First-principles data

1. Mo3Re4Al [Im-3m], (110) surface: DFT (PBEsol) surface energy σ 3.1 J m⁻²
2. CsNi2CoO6(0001) surface [P-31m, no. 162], without spin polarization: r2SCAN+U surface energy σ 0.4 J m⁻²